Computed values

Q: What does transition-state theory with Eckart tunneling on r2SCAN-D4//ωB97X-D3(BJ) give for the gas-phase ligand exchange W((CH3)3CN)2(N(CH3)2)2 + SiH2Cl2 → W((CH3)3CN)2(N(CH3)2)Cl + SiH2ClN(CH3)2 (remark: not checked against measurements; overstated, as the saddle lies below the reactants)?
A: The log10 of the rate constant in cm³ molecule⁻¹ s⁻¹ (100 °C, high-pressure limit) is -19.7, the log10 of the rate constant in cm³ molecule⁻¹ s⁻¹ (200 °C, high-pressure limit) is -19.2, the log10 of the rate constant in cm³ molecule⁻¹ s⁻¹ (300 °C, high-pressure limit) is -18.8 and the log10 of the rate constant in cm³ molecule⁻¹ s⁻¹ (400 °C, high-pressure limit) is -18.5.

Task: estimate the transition-state theory with Eckart tunneling on PBE0-D3(BJ)//ωB97X-D3(BJ) result for the gas-phase ligand exchange MoOCl3 + SiH2Cl2 → MoH(O)Cl2 + SiHCl3 (remark: not checked against measurements).
Answer: log10 of the rate constant in cm³ molecule⁻¹ s⁻¹ (100 °C, high-pressure limit) -21.3, log10 of the rate constant in cm³ molecule⁻¹ s⁻¹ (200 °C, high-pressure limit) -20.1, log10 of the rate constant in cm³ molecule⁻¹ s⁻¹ (300 °C, high-pressure limit) -19.4 and log10 of the rate constant in cm³ molecule⁻¹ s⁻¹ (400 °C, high-pressure limit) -18.8